ZnMgO₂(11-20) surface (P3m1) / r2SCAN / surface energy: 1.4 J/m^2
In₂Cu₂O₅(201) surface (Pna2₁) / r2SCAN+U+rVV10 / surface energy: 1.6 J/m^2
HgXe₃₅(20-21) surface (P-6m2) / r2SCAN+rVV10 / surface energy: 0.1 J/m^2
BaLiN(102) surface (P4₂/mmc) / r2SCAN (remark: perhaps lowered by a distortion) / surface energy: 0.6 J/m^2
ZrTh₃O₈(10-14) surface (R-3m) / r2SCAN / surface energy: 0.9 J/m^2
IrSb₂(210) surface (Pa-3) / r2SCAN+rVV10 / surface energy: 1.3 J/m^2
SiO₂(310) surface (Im-3m) / r2SCAN (remark: may be polar) / surface energy: 1.1 J/m^2 [observed: SiO2 (phase not stated): mean surface energy 0.287 J/m²]
Al₂ZnSiN₄(230) surface (Pmn2₁) / r2SCAN / surface energy: 2.2 J/m^2